Q: What does r2SCAN+rVV10 give for a Rh(111) coating on SiO2(0001) (quartz structure) (remark: this method failed a lab check: a work of adhesion's change between two substrates)?
A: The separation work is 0.380 J/m^2, the work of adhesion (limited to the metal's work of cohesion) is 0.381 J/m^2 and the wetting angle is 149 degrees.

Task: estimate the r2SCAN+rVV10 result for Pmn21 Cu3AsS4(010) on Fm-3m Li2Se(111).
Answer: ideal work of separation (W_sep) 0.337 J/m^2, minimum interfacial distance 2.50 Å and interface dipole 0.373 eV

Q: What does r2SCAN+rVV10 give for the cubic KI(100)/monoclinic InNbO4(010) interface?
A: The ideal work of separation (W_sep) is 0.720 J/m^2, the minimum interfacial distance is 2.76 Å and the interface dipole is -1.27 eV.

Task: estimate the r2SCAN+rVV10 result for a Sb(0001) coating on MoN(10−11) (δ-MoN type).
Answer: separation work 1.48 J/m^2, work of adhesion (limited to the metal's work of cohesion) 0.601 J/m^2, wetting angle 0 degrees and equilibrium interface separation d_eq 2.28 Å

Q: What does r2SCAN+rVV10 give for the orthorhombic ZrSi2(010)/cubic Fe4N(100) interface?
A: The ideal work of separation (W_sep) is 5.56 J/m^2, the minimum interfacial distance is 2.36 Å and the contact potential difference (CPD) is 1.25 eV.

Q: What does r2SCAN+rVV10 give for the orthorhombic CaSc2O4(100)/tetragonal ZrO2(101) interface?
A: The ideal work of separation (W_sep) is 1.06 J/m^2, the minimum interfacial distance is 2.04 Å and the interface dipole is -1.54 eV.

Task: estimate the r2SCAN+rVV10 result for the trigonal TiTe2(0001)/tetragonal NbO2(101) interface (remark: this method failed a lab check: work of separation).
Answer: ideal work of separation (W_sep) 0.644 J/m^2

Q: What does r2SCAN+rVV10 give for C2/c NdB3O6(10-1) on Fd-3m Si(110), fit 2?
A: The ideal work of separation (W_sep) is 0.582 J/m^2, the minimum interfacial distance is 1.84 Å and the interface dipole is -1.01 eV.

Q: What does r2SCAN+rVV10 give for the orthorhombic InGaN2(100) [wurtzite (11-20)]/tetragonal Cu2ZnGeSe4(001) interface?
A: The ideal work of separation (W_sep) is 1.30 J/m^2, the minimum interfacial distance is 1.91 Å and the interface dipole is 0.136 eV.

Task: estimate the r2SCAN+rVV10 result for the trigonal Ho2O2Se(0001)/GaSe(0001) [P-6m2] interface.
Answer: ideal work of separation (W_sep) 0.471 J/m^2, minimum interfacial distance 3.23 Å and interface dipole 0.519 eV

Q: What does r2SCAN+rVV10 give for the tetragonal TiGa3(001)/hexagonal WS2(0001) interface (remark: this method failed a lab check: work of separation)?
A: The ideal work of separation (W_sep) is 0.819 J/m^2.

Q: What does r2SCAN+rVV10 give for the cubic YNi2(110)/cubic Ir(111) interface?
A: The ideal work of separation (W_sep) is 4.54 J/m^2, the minimum interfacial distance is 2.34 Å and the contact potential difference (CPD) is -1.53 eV.

Q: What does r2SCAN+rVV10 give for the rhombohedral RbSmO2(10-14)/cubic SrTiO3(110) interface?
A: The ideal work of separation (W_sep) is 0.632 J/m^2, the minimum interfacial distance is 2.43 Å and the interface dipole is -1.39 eV.

Q: What does r2SCAN+rVV10 give for the tetragonal AgAlS2(101)/cubic BaSnO3(100) interface?
A: The ideal work of separation (W_sep) is 1.41 J/m^2, the minimum interfacial distance is 1.75 Å and the interface dipole is 1.49 eV.

Task: estimate the r2SCAN+rVV10 result for the cubic SrS(100)/cubic CaSe(100) interface.
Answer: ideal work of separation (W_sep) 1.10 J/m^2, minimum interfacial distance 2.93 Å and interface dipole -0.761 eV

Task: estimate the r2SCAN+rVV10 result for a Rh(001) coating on BaWO4(101) (scheelite type) (remark: this method failed a lab check: a work of adhesion's change between two substrates).
Answer: separation work 0.720 J/m^2, work of adhesion (limited to the metal's work of cohesion) 0.722 J/m^2 and wetting angle 140 degrees